When methoxo(methyl)bis(methylcyclopentadienyl)hafnium adsorbed on bare amorphous Al$_{2}$O$_{3}$ surface (surface cell area 1.11 nm²) is calculated with transition-state theory on HSE06-D3(BJ)//r2SCAN+rVV10 (remark: not checked against measurements; one patch of a glass that a learned potential made; the adsorbed molecule has a nearly broken bond), the k$_{B}$ T² d ln k$_{des}$/dT for molecular desorption at 250 °C is 2.88 eV, the log10 k$_{des}$ (k$_{des}$ in s⁻¹) for desorption of the intact molecule at 150 °C is -13.4, the log10 k$_{des}$ (k$_{des}$ in s⁻¹) for desorption of the intact molecule at 250 °C is -6.9, the log10 k$_{des}$ (k$_{des}$ in s⁻¹) for desorption of the intact molecule at 350 °C is -2.4 and the log10 k$_{des}$ (k$_{des}$ in s⁻¹) for desorption of the intact molecule at 450 °C is 0.7.

We ran LAK on r2SCAN geometries on an O atom (bonded to 1 Ga and 2 Zn; 3.12 Å from the defect) at an O vacancy (charge 0; the missing O was bonded to 2 Ga and 2 Zn; nearest metals Ga at 1.4 Å, Ga at 1.6 Å, Zn at 2.1 Å, Zn at 2.5 Å and Zn at 3.3 Å) in amorphous In-Ga-Zn oxide (In:Ga:Zn = 1:3:6) (remark: such values missed their lab check; a learned potential made the glass) and found that its ¹⁷O quadrupole coupling C_Q (eQV_zz/h) is 5.18 MHz.

We ran DFT (r2SCAN) on an O atom (bonded to 2 In and 2 Zn; 3.53 Å from the defect) at interstitial H (charge +1; as a hydroxyl; nearest metals In at 2.6 Å, Ga at 2.7 Å, Zn at 2.7 Å, Zn at 2.8 Å and Ga at 3.0 Å) in InGaZnO$_{4}$ in the amorphous state (remark: such values missed their lab check; a learned potential made the glass) and found that its ¹⁷O quadrupole coupling C_Q (eQV_zz/h) is 1.81 MHz and its quadrupole asymmetry parameter η is 0.52.

When S-substituted InAs (F-43m, 3.7% S occupancy on the As site, 6.6×10²⁰ cm⁻³) (neutral dopants in a periodic supercell, lattice constants fixed at the undoped r2SCAN+rVV10 values, without SOC) is calculated with HSE06 on r2SCAN geometries (remark: this method missed its lab check), the calculated change in the gap between the host-like VBM and CBM on doping is -0.088 eV.